[Boltzmann equation in r2SCAN+rVV10] BaGe2Se2Te3 (space group #227), temperature: 300: average κ_lat (r2SCAN+vdW, 300 K) = 0.38 W m⁻¹ K⁻¹, lattice contribution to the thermal conductivity along the least conducting axis at 300 K, calculated by solving the BTE with the r²SCAN functional = 0.38 W m⁻¹ K⁻¹, anisotropy factor κ_lat(max)/κ_lat(min) at T = 300 K from the BTE with the r2SCAN meta-GGA = 1.00, average frequency-normalised phonon linewidth at 300 K (Boltzmann transport, r2SCAN) = 5.54 %, relative coherence contribution to the lattice thermal conductivity at 300 K (BTE, r2SCAN) = 33.64 %
[r2SCAN] vanadium digermanide (space group #180): volume = 14.5 A^3/atom